With r2SCAN meta-GGA, we obtain for a two-dimensional crystal of GeS (same cell size and shape as SnS) (remark: doubtful: it relaxed to a cell whose proportions differ from the given one's by over 8%) an orientationally averaged effective hole mass (harmonic average) of 0.894 m_e.
With DFT (PBE), we obtain for Nb₂AuCuSi₄ [P4̄m2] an electronic density of states near the Fermi level (within about 0.2 eV) of 0.183 states/eV per atom.
Calculations on Mn₂CoNi [Pmmm] (biaxial ε∥ = +1.2%, (010) plane) with DFT (PBE) yield a longest Co bond length in the first coordination shell of 2.545 angstrom and a lattice strain perpendicular to the (010) planes of -1.061 %.
Calculations on dolomite-type MgCdC2O6 [R-3] with PBE+D3(BJ) yield a computed min. direct gap of 4.349 eV.
With DFT (PBEsol), we obtain for VMo₂N₃ [P6̄m2] (biaxial ε∥ = +0.8%, (112̄0) plane) a lattice parameter a of 2.811 angstrom, a c of 16.69 angstrom, a theoretical density of 8.339 g/cm3, an average nearest-neighbour interatomic distance of 2.118 angstrom, a shortest Mo nearest-neighbour distance of 2.152 angstrom and a longest Mo bond length in the first coordination shell of 2.177 angstrom.
Calculations on ZrSiC2 [P3m1] (P3m1 order with 12% unlike pairs) with DFT (PBE) yield a volume per atom of 13 Å³ per atom.
Calculations on ordered W₀.₅Mo₀.₅O₃ [P2₁/m] with HSE06@PBE yield a computed energy band gap of 2.8 eV.
With r2SCAN meta-GGA, we obtain for V₃Sb₂ [R3̄m] (biaxial ε∥ = +2%, (0001) plane) an electronic density of states near the Fermi level (within about 0.2 eV) of 0.848 states/eV per atom, an elastic strain energy of 11.81 meV per atom and a mean biaxial stress (tension positive) of 5.032 GPa.
Calculations on NbW [P2₁/m] with DFT (PBE) yield a shortest interatomic distance involving W of 2.776 angstrom.
With r2SCAN meta-GGA, we obtain for TiTaCSi [R3m] an enthalpy of formation of -0.6 eV atom⁻¹.
Calculations on isoferroplatinum (Pt₃Fe) with r2SCAN meta-GGA yield a magnetic moment per atom of 1.2 μB/atom. Experiment gives Pt3Fe (disordered fcc, Fm-3m) a saturation moment per atom of 1 μB (disordered by cold working, low temperature).
With PET-MAD-S 1.6 (machine-learned potential), we obtain for Ge₂Si [I4̄m2] (biaxial ε∥ = +2%, (110) plane) a lowest zone-center optical phonon frequency (negative if imaginary) of 87.10 cm^-1.
Calculations on ordered Ge₀.₇₅Si₀.₂₅ [P3m1] (biaxial ε∥ = +0.75%, (0001) plane) with r2SCAN meta-GGA yield a volume per atom of 22 Å³ per atom.
Calculations on a two-dimensional crystal of ordered NiSe₀.₅Te₀.₅ with optB88-vdW (remark: doubtful) yield a work function of 5.2 eV.
Calculations on Hf2ZrTiO8 [I-42m] with DFT (PBEsol) yield a volume per atom of 11 Å³ per atom.
With EAM (force field), we obtain for NiAg [R3̄m] a volume per atom of 15 Å³ per atom.